Simulation summary

Crystal  Symmetry  Theory  Result
Ce3Pb2Sn5  Cmmm, no. 65  r2SCAN  magnetization 0.13 T; spin polarization ratio at the Fermi level 17 %
Fe4IrMo  F-43m, no. 216  r2SCAN  magnetization 1.39 T; spin polarization ratio at the Fermi level -35 %
Ba4FeO9Rh2  P321, no. 150  r2SCAN+U  magnetization 0.096 T
CrS2  R-3m, no. 166  r2SCAN+rVV10  magnetization 0.51 T; spin polarization ratio at the Fermi level 70 %
EuNa3Nb2O12Ti2  P1, no. 1  r2SCAN  magnetization 0.30 T
GdMn3V4O12  R-3  r2SCAN+U  magnetization 1.52 T
CaNi5As2  Immm  r2SCAN  magnetization 0.094 T; spin polarization ratio at the Fermi level -11 %
CsBe2MoF8  R-3  r2SCAN+U  magnetization 0.19 T
Al4Fe  C2/c, no. 15  r2SCAN  magnetization 0.14 T; spin polarization ratio at the Fermi level -8 %
Br6ISTi3  P3m1, no. 156  r2SCAN+U+rVV10  magnetization 0.11 T
In2La5Sn2  Cmce, no. 64  r2SCAN  magnetization 0.060 T; spin polarization ratio at the Fermi level 5 %
Zr2Ti5Co2Zn  P4/mbm  r2SCAN  magnetization 0.044 T; spin polarization ratio at the Fermi level -8 %
CeK4Se8Y3  R-3m, no. 166  r2SCAN+rVV10  magnetization 0.025 T
F6LiNaRe  P-31c, no. 163  r2SCAN  magnetization 0.30 T
Hf2LaNi9  R-3m, no. 166  r2SCAN  magnetization 0.034 T; spin polarization ratio at the Fermi level -41 %
BiCa4Ge  C2/c, no. 15  r2SCAN  magnetization 0.023 T; spin polarization ratio at the Fermi level -61 %
Cs3F9Rb2V  P-1, no. 2  r2SCAN+U  magnetization 0.036 T
GeO6PdSb  C2/c, no. 15  r2SCAN  magnetization 0.12 T
AlCoLa4  P2_1/m, no. 11  r2SCAN  magnetization 0.026 T; spin polarization ratio at the Fermi level 4 %
KNiPaTe3  P2_1/m, no. 11  r2SCAN+rVV10  magnetization 0.005 T; spin polarization ratio at the Fermi level 70 %
K2CdNpO6  Fm-3m  r2SCAN  magnetization 0.075 T; spin polarization ratio at the Fermi level -52 %
CoMn3Si  P2_13, no. 198  r2SCAN  magnetization 0.64 T; spin polarization ratio at the Fermi level -27 %
HfVCo4  F-43m  r2SCAN  magnetization 1.08 T; spin polarization ratio at the Fermi level -65 %
Cl8K2Mn3  R-3m, no. 166  r2SCAN+U+rVV10  magnetization 0.50 T